Computed values

* Pb₄Sn₄S₇Se (Pm), neutral Pb-site vacancy (site 2 of 4), 32-atom host supercell, chemical potentials taken from the elemental phases: DFT (PBEsol) formation energy 1.45 eV
* Al₂BAs₃ (Imm2), neutral B-site vacancy, 30-atom host supercell, chemical potentials taken from the elemental phases: DFT-LDA (remark: doubtful: it includes the strain energy of another functional's geometry) formation energy 1.66 eV
* Sn₁₂GeSiO₁₆ (P3m1), neutral Sn-site vacancy (site 1 of 4), 30-atom host supercell, chemical potentials taken from the elemental phases: SevenNet-l3i5 (machine-learned potential) formation energy 2.67 eV
* Ag₄Al₃ (R3), neutral Al antisite on the Ag site (site 1 of 2), 28-atom supercell, Ag-rich conditions: DFT (PBEsol) formation energy 0.42 eV
* CdZn₃Sn₂O₈ (R-3m), neutral Cd antisite on the Sn site, 28-atom host supercell, chemical potentials taken from the elemental phases: PET-OMat-S (machine-learned potential) formation energy 3.91 eV
* Fe4TiSi3 (P4/mmm), neutral Si vacancy (site 3 of 3), 32-atom cell, from the pure elements: HSE06 hybrid DFT (remark: doubtful: it includes the strain energy of another functional's geometry) formation energy 4.39 eV
* SnGe2SSe2 (P1), neutral S-on-Se antisite (site 4 of 4), 36-atom cell, from the pure elements: WC (remark: doubtful: it includes the strain energy of another functional's geometry) formation energy -0.02 eV
* Hf2Ta2C3 (R3m), neutral Ta-on-Hf antisite (3-fold site), 28-atom cell, from the pure elements: r2SCAN meta-GGA formation energy 0.39 eV
* In₃Ga₄Sb₇ (P1), neutral Sb-site vacancy (site 3 of 7), 28-atom host supercell, chemical potentials taken from the elemental phases: DFT-LDA (remark: doubtful: it includes the strain energy of another functional's geometry) formation energy 2.58 eV
* Nb₂VSi₂ (P4/mbm), neutral Si-site vacancy, 30-atom host supercell, chemical potentials taken from the elemental phases: optB88-vdW (remark: doubtful: it includes the strain energy of another functional's geometry) formation energy 2.10 eV
* GeS₂-II, neutral interstitial Ge, 30-atom supercell, Ge-rich conditions: PET-OMat-S (machine-learned potential) formation energy 1.26 eV
* TaW₅ (C2/m), neutral W antisite on the Ta site, 36-atom supercell, Ta-rich conditions: r2SCAN meta-GGA formation energy 0.43 eV
* ZrTiN₂ (P-3m1), neutral Ti antisite on the Zr site, 32-atom host supercell, chemical potentials taken from the elemental phases: DFT (PBEsol) formation energy 0.15 eV
* Mg₃TiTa₃N₈ (R-3m), neutral interstitial Mg, 30-atom host supercell, chemical potentials taken from the elemental phases: DFT-LDA (remark: doubtful: it includes the strain energy of another functional's geometry) formation energy -3.21 eV
* Ca2HgI4 (R-3m), neutral Ca-on-I antisite (site 1 of 2), 28-atom cell, from the pure elements: HSE06 hybrid DFT (remark: doubtful: it includes the strain energy of another functional's geometry) formation energy 4.62 eV
* ScCuSnS₃ (P2₁/m), neutral interstitial Sn, 36-atom host supercell, chemical potentials taken from the elemental phases: MACE-MPA-0 (machine-learned potential) (remark: doubtful: the cell, or its vacuum, may be too small for this result) formation energy 1.69 eV